Computed values

According to HISS, an O vacancy near the interface of GeO2 on Ge(001) (2.1 Å into the amorphous GeO2 from interface 1, total charge +1, reaction: Ge-H-Ge → Ge-Ge + H on a nearby anion) (remark: one path at one site in one model; not checked against measurements) has an energy barrier from the initial state to the transition state of 1.58 eV.

At the r2SCAN level, an O3≡Si• dangling bond near the SiO2/Si(110) interface (4.3 Å into the amorphous SiO2 from interface 2, total charge 0, reaction: Si-H + HF → Si-F + H2) (remark: one path at one site in one model; the reactants have a lower arrangement; not checked against measurements) shows an energy barrier from the initial state to the transition state of 1.24 eV and a reaction energy (negative = exothermic) of -1.34 eV.

According to r2SCAN, Si dangling bond back-bonded to one Ge, one O and one Si near the interface of HfO2/SiO2 on Si0.75Ge0.25(001) pseudomorphically strained to Si (0.6 Å into the Si0.75Ge0.25 from interface 1, the upper (001) face of Si0.75Ge0.25 against SiO2, total charge -1, reaction: Si-H + H in a bond of the channel → bare Si + H2) (remark: one path at one site in one model; the bonds that change differ from those named; only one step of a longer route, starting from an intermediate; the same calculation in HSE06 missed its lab check) has an energy barrier from the initial state to the transition state of 1.12 eV, a reverse reaction barrier of 0.75 eV and a reaction energy (negative = exothermic) of 0.37 eV.

At the HISS level, a missing O atom near the interface of Al-doped HfO2/SiO2 on an Si(001) substrate (0.8 Å into the amorphous SiO2 from interface 2, the first interface of SiO2 with HfO2, total charge 0, reaction: Si-Si + a free H atom → Si• + H-Si, or a bridge of H) (remark: one path at one site in one model; may include a change elsewhere in the stack; not checked against measurements) shows an energy barrier from the initial state to the transition state of 0.05 eV, a reverse reaction barrier of 0.96 eV and a reaction energy (negative = exothermic) of -0.91 eV.

According to HSE06, an O vacancy near the interface of SiO2 on Si0.75Ge0.25(110) strained to Si (0.1 Å into the Si0.75Ge0.25 from interface 1, total charge 0, reaction: Si-Si + H2O → Si-OH + H-Si) (remark: one path at one site in one model; an end point may not be fully relaxed; not checked against measurements) has an energy barrier from the initial state to the transition state of 1.49 eV, a reverse reaction barrier of 2.01 eV and a reaction energy (negative = exothermic) of -0.51 eV.

At the r2SCAN level, V_O defect in the interface region of a-HfO2 on a-SiO2, interface model 2 (1.8 Å into the amorphous HfO2 from interface 1, total charge 0, reaction: among the atoms of the O vacancy + H2, a step that breaks Hf-O, Hf-O, Hf-H, Hf-H, Hf-O and Hf-O and forms Hf-H, Hf-H, Hf-O and Hf-H) (remark: one path at one site in one model; a more direct path may be much lower; not checked against measurements) shows an energy barrier from the initial state to the transition state of 0.50 eV and a reverse reaction barrier of 1.26 eV.

According to HISS, a regular In-O bond near the interface of Al2O3 on In-terminated InP(001) (0.5 Å into the amorphous Al2O3 from interface 1, the upper cation-terminated (001) face of InP against Al2O3, total charge 0, reaction: In-O + H2 → In-H + H-O) (remark: one path at one site in one model; the bonds that change differ from those named; may include a change elsewhere in the stack; not checked against measurements) has an energy barrier from the initial state to the transition state of 0.36 eV.

According to r²SCAN+rVV10, a normal near-interface Zr-O bond in the o-Hf0.5Zr0.5O2(100) on a-SiO2 system (0.6 Å into the orthorhombic Hf0.5Zr0.5O2 from interface 1, total charge 0, reaction: Zr-O + H2 → Zr-H + H-O) (remark: one path at one site in one model; not checked against measurements) has an energy barrier from the initial state to the transition state of 1.63 eV, a reverse reaction barrier of 0.78 eV and a reaction energy (negative = exothermic) of 0.85 eV.

At the HISS level, a regular Hf-O bond near the interface of amorphous HfO2 on monolayer MoS2 (1.6 Å into the amorphous HfO2 from interface 1, total charge 0, reaction: Hf-O + H2 → Hf-H + H-O) (remark: one path at one site in one model; not checked against measurements) shows an energy barrier from the initial state to the transition state of 0.59 eV, a reverse reaction barrier of 0.33 eV and a reaction energy (negative = exothermic) of 0.26 eV.

At the RPBE level, a Si dangling bond (three C back-bonds) near the nitrided SiO2/4H-SiC(0001) and (000-1) interfaces (0.7 Å into the 4H-SiC from interface 1, the Si face, (0001), of 4H-SiC against nitrided SiO2, total charge 0, reaction: Si-F + H2O → Si-OH + HF) (remark: one path at one site in one model; an end point may not be fully relaxed; the path dips below its start; not checked against measurements) shows an energy barrier from the initial state to the transition state of 1.24 eV and a reaction energy (negative = exothermic) of -0.54 eV.

According to RPBE, V_O near the a-SiO2/1L-MoS2 interface (2.5 Å into the amorphous SiO2 from interface 1, total charge 0, reaction: Si-Si + NH3 → Si-NH2 + H-Si) (remark: one path at one site in one model; not checked against measurements) has an energy barrier from the initial state to the transition state of 1.62 eV, a reverse reaction barrier of 2.48 eV and a reaction energy (negative = exothermic) of -0.86 eV.

At the RPBE level, a Si DB backed by three O atoms near the Si0.5Ge0.5(001)/SiO2 interface, Si0.5Ge0.5 strained to Si (3.6 Å into the amorphous SiO2 from interface 2, total charge 0, reaction: Si-H + HF → Si-F + H2) (remark: one path at one site in one model; the reactants have a lower arrangement; not checked against measurements) shows an energy barrier from the initial state to the transition state of 1.06 eV and a reaction energy (negative = exothermic) of -1.61 eV.

According to RPBE, a near-interface Ga dangling bond with three N back-bonds at SiO2/GaN(1-100) (0.7 Å into the GaN from interface 2, total charge 0, reaction: Ga• + HF → Ga-F + H) (remark: one path at one site in one model; an end point may not be fully relaxed; more than one step, with one saddle converged; not checked against measurements) has an energy barrier from the initial state to the transition state of 1.60 eV and a reverse reaction barrier of 0.40 eV.

According to r2SCAN, a near-interface oxygen vacancy in the Al2O3/As-terminated GaAs(001) stack (2.5 Å into the amorphous Al2O3 from interface 1, the upper As-terminated (001) face of GaAs against Al2O3, total charge +1, reaction: H in the O vacancy → the vacancy + H on a nearby anion) (remark: one path at one site in one model; not checked against measurements) has an energy barrier from the initial state to the transition state of 2.15 eV.

According to HISS, an O vacancy near the interface of amorphous La2O3 on amorphous HfO2 (5.4 Å into the amorphous HfO2 from interface 1, total charge +1, reaction: H in the O vacancy → the vacancy + H on a nearby anion) (remark: one path at one site in one model; a higher saddle may be missing; not checked against measurements) has an energy barrier from the initial state to the transition state of 3.54 eV and a reverse reaction barrier of 0.78 eV.

According to HSE06, a regular Ge-O bond near the interface of Al2O3 on Ge(001) (0.1 Å into the amorphous Al2O3 from interface 1, the upper (001) face of Ge against Al2O3, total charge 0, reaction: Ge-O + H2 → Ge-H + H-O) (remark: one path at one site in one model; not checked against measurements) has an energy barrier from the initial state to the transition state of 0.66 eV, a reverse reaction barrier of 0.64 eV and a reaction energy (negative = exothermic) of 0.02 eV.

According to RPBE, a Ga dangling bond (backed by three N) near the interface of SiO2 on the polar faces of Al0.25Ga0.75N (0.6 Å into the Al0.25Ga0.75N from interface 1, the metal face, (0001), of Al0.25Ga0.75N against SiO2, total charge 0, reaction: among the atoms of Ga• + HF, a step that breaks F-H and forms Al-F and O-H) (remark: one path at one site in one model; a more direct path may be much lower; an end point may not be fully relaxed; a doubtful saddle; no saddle lies above both ends; the climb out of an intermediate well exceeds this barrier; more than one step, with one saddle converged; not checked against measurements) has an energy barrier from the initial state to the transition state of 0.00 eV.

According to r2SCAN, a Si dangling bond (backed by two Si and one O) near the interface of Al2O3 on Si(001) (0.6 Å into the Si from interface 1, the upper (001) face of Si against Al2O3, total charge 0, reaction: among the atoms of Si-H + HCl, a step that breaks Si-H and O-H and forms Si-Cl, Al-O and H-H) (remark: one path at one site in one model; a more direct path may be much lower; not checked against measurements) has an energy barrier from the initial state to the transition state of 1.08 eV.

According to r²SCAN+rVV10, a Ga dangling bond (backed by two As and one O) near the interface of Al2O3 on cation-terminated In0.5Ga0.5As(001) (0.5 Å into the In0.5Ga0.5As from interface 2, the lower cation-terminated (001) face of In0.5Ga0.5As against Al2O3, total charge 0, reaction: Ga-F + H2O → Ga-OH + HF) (remark: one path at one site in one model; an end point may not be fully relaxed; more than one step, with one saddle converged; the path dips below its start; not checked against measurements) has an energy barrier from the initial state to the transition state of 0.47 eV.

At the RPBE level, a onefold-coordinated O atom bonded to a single Al near the interface of amorphous Al2O3 on monolayer MoS2 (0.9 Å into the amorphous Al2O3 from interface 2, total charge 0, reaction: O-H → bare O + H on a nearby anion) (remark: one path at one site in one model; a route with other bond changes is lower; not checked against measurements) shows an energy barrier from the initial state to the transition state of 3.10 eV and a reverse reaction barrier of 0.20 eV.

According to HSE06, oxygen vacancy (V_O) close to the interface between amorphous La2O3 and amorphous SiO2 (1.2 Å into the amorphous SiO2 from interface 1, total charge +1, reaction: Si-H-Si → Si-Si + H on a nearby anion) (remark: one path at one site in one model; not checked against measurements) has an energy barrier from the initial state to the transition state of 2.02 eV.

According to r2SCAN, near-interface regular Zr–O bond, a-ZrO2 on a-Al2O3 (1.3 Å into the amorphous ZrO2 from interface 1, total charge 0, reaction: Zr-O + H2 → Zr-H + H-O) (remark: one path at one site in one model; not checked against measurements) has an energy barrier from the initial state to the transition state of 0.38 eV, a reverse reaction barrier of 0.76 eV and a reaction energy (negative = exothermic) of -0.38 eV.

According to HISS, a Si dangling bond (backed by two N and one O) near the interface of SiO2 on Si3N4 (0.7 Å into the amorphous Si3N4 from interface 2, total charge +1, reaction: Si-H → bare Si + H on a nearby anion) (remark: one path at one site in one model; the reactants have a lower arrangement; not checked against measurements) has an energy barrier from the initial state to the transition state of 1.80 eV and a reaction energy (negative = exothermic) of -0.79 eV.

At the r2SCAN level, the •Ge≡Ge3 defect near the SiO2/Ge(001) interface (1.1 Å into the Ge from interface 2, total charge 0, reaction: Ge• + H2O → Ge-OH + H) (remark: one path at one site in one model; the released atom ends up bonded, not free; a higher saddle may be missing; not checked against measurements) shows an energy barrier from the initial state to the transition state of 1.72 eV and a reverse reaction barrier of 0.67 eV.

According to HSE06, an N dangling bond (backed by two Si and one Ga) near the interface of Si3N4 on the polar faces of Al0.25Ga0.75N (1.4 Å into the amorphous Si3N4 from interface 1, the metal face, (0001), of Al0.25Ga0.75N against Si3N4, total charge 0, reaction: N-H + H′2 → N-H′ + HH′) (remark: one path at one site in one model; not checked against measurements) has an energy barrier from the initial state to the transition state of 1.76 eV, a reverse reaction barrier of 1.76 eV and a reaction energy (negative = exothermic) of 0.00 eV.

According to HISS, oxygen vacancy (V_O) close to the interface between amorphous Al2O3 and amorphous SiO2 (5.2 Å into the amorphous Al2O3 from interface 1, total charge +2, reaction: H in the O vacancy + H on a nearby anion → the vacancy + H2) (remark: one path at one site in one model; an end point may not be fully relaxed; may include a change elsewhere in the stack; not checked against measurements) has an energy barrier from the initial state to the transition state of 0.57 eV.

According to RPBE, a Ge dangling bond (backed by two Si and one Ge) near the interface of SiO2 on relaxed Si0.25Ge0.75(001) (1.4 Å into the Si0.25Ge0.75 from interface 1, total charge 0, reaction: Ge-H → bare Ge + H in a nearby bond) (remark: one path at one site in one model; more than one step, with one saddle converged; the same calculation in HSE06 missed its lab check) has an energy barrier from the initial state to the transition state of 1.91 eV and a reverse reaction barrier of 0.46 eV.

At the HSE06 level, a near-interface Ga dangling bond with three N back-bonds at Al2SiO5/GaN(0001) (0.9 Å into the GaN from interface 1, the Ga face, (0001), of GaN against Al2SiO5, total charge 0, reaction: Ga-H → bare Ga + H on a nearby anion) (remark: one path at one site in one model; not checked against measurements) shows an energy barrier from the initial state to the transition state of 2.08 eV.

According to HSE06, an N DB with two Si back bonds near the Si4O5N2/(001) Si interface (3.7 Å into the amorphous Si4O5N2 from interface 2, total charge +1, reaction: N-H → bare N + H on a nearby anion) (remark: one path at one site in one model; a carrier stays in the bands, so the reacting atoms have another charge; not checked against measurements) has an energy barrier from the initial state to the transition state of 2.96 eV.

At the RPBE level, oxygen vacancy (V_O) close to the interface between amorphous HfO2 and amorphous In3GaZn2O8 (2.0 Å into the amorphous In3GaZn2O8 from interface 2, total charge 0, reaction: the O vacancy + H2 → 2 H on its cations) (remark: one path at one site in one model; only one step of a longer route, starting from an intermediate; not checked against measurements) shows an energy barrier from the initial state to the transition state of 0.76 eV, a reverse reaction barrier of 0.66 eV and a reaction energy (negative = exothermic) of 0.11 eV.